Calculated properties

Ga5PSb4 in Imm2, (010) surface, 10.6 Å film by DFT (PBEsol) -> surface energy per unit area 0.61 J/m2
orthorhombic silver gallium disulfide(010), 7.9 Å film by GAM (remark: doubtful: it includes the strain energy of another functional's geometry) -> surface energy per unit area 0.33 J/m2
Al2ZnY3(10-10) in #164, 4.4 Å film by DFT (LDA) (remark: doubtful: it includes the strain energy of another functional's geometry) -> surface energy per unit area 1.36 J/m2
Cr2Ti2C3(001) in #12, 14.4 Å film by DFT (LDA) (remark: doubtful: it includes the strain energy of another functional's geometry) -> surface energy per unit area 3.09 J/m2
NiCu in C2/m, (001) surface, 7.7 Å film by PET-OMat-S (machine-learned potential) -> surface energy per unit area 2.17 J/m2
Ga2InLa4(10-11) in #166, 4.5 Å film by hybrid DFT (HSE06) (remark: doubtful: it includes the strain energy of another functional's geometry) -> surface energy per unit area 0.82 J/m2
Ag2Au3(110) in #83, 18.0 Å film by DFT (PBEsol) -> surface energy per unit area 1.29 J/m2
PtSbAs(001) in #198, 6.2 Å film by revTPSS (remark: doubtful: it includes the strain energy of another functional's geometry) -> surface energy per unit area 0.93 J/m2
α-ruthenium tetraphosphide(010) in #14, 7.0 Å film by hybrid DFT (HSE06) -> surface energy per unit area 1.98 J/m2
Ti2HfC(100) in #65, 6.9 Å film by DFT (PBEsol) -> surface energy per unit area 2.05 J/m2
TiRh8 in I4/mmm, (110) surface, 17.1 Å film by N12 (remark: doubtful: it includes the strain energy of another functional's geometry) -> surface energy per unit area 2.39 J/m2
Cu2PtSc4Mg(10-10) in #166, 4.0 Å film by r2SCAN+D3(BJ)-ATM (remark: doubtful: it includes the strain energy of another functional's geometry) -> surface energy per unit area 1.58 J/m2
MoFePtNi in I-4m2, (100) surface, 3.6 Å film by MACE-MPA-0 (machine-learned potential) -> surface energy per unit area 2.25 J/m2
CuZnTe2 in P3m1, (11-20) surface, 6.2 Å film by r2SCAN+rVV10 (remark: doubtful: it includes the strain energy of another functional's geometry) -> surface energy per unit area 0.52 J/m2
Rh5Ge2Si(100) in #55, 10.7 Å film by rev-vdW-DF2 (remark: doubtful: it includes the strain energy of another functional's geometry) -> surface energy per unit area 1.81 J/m2
ZnRuHf2(110) in #123, 13.6 Å film by DFT (r2SCAN) -> surface energy per unit area 1.93 J/m2
CsAu2P in Cmcm, (010) surface, 21.6 Å film by rev-vdW-DF2 (remark: doubtful: it includes the strain energy of another functional's geometry) -> surface energy per unit area 0.24 J/m2
TaRuGe in P-6m2, (11-20) surface, 6.4 Å film by DFT (r2SCAN) -> surface energy per unit area 2.33 J/m2
Ir3Hf2Mg(101) in #123, 9.0 Å film by PET-OMAD-S (machine-learned potential) -> surface energy per unit area 2.43 J/m2
CeRuSn in C2/m, (001) surface, 9.6 Å film by DFT (PBEsol) -> surface energy per unit area 1.30 J/m2
Pt3CuAl6 in P3m1, (11-20) surface, 6.3 Å film by HSE03 (remark: doubtful: it includes the strain energy of another functional's geometry) -> surface energy per unit area 1.46 J/m2
Al2Pd3Hf(10-10) in #164, 11.5 Å film by SevenNet-0 (machine-learned potential) -> surface energy per unit area 1.38 J/m2
ScRhAu2 in I-4m2, (100) surface, 6.1 Å film by SG4 (remark: doubtful: it includes the strain energy of another functional's geometry) -> surface energy per unit area 1.84 J/m2
Pt2HfO6(11-20) in #162, 10.4 Å film by HISS (remark: doubtful: it includes the strain energy of another functional's geometry) -> surface energy per unit area 2.21 J/m2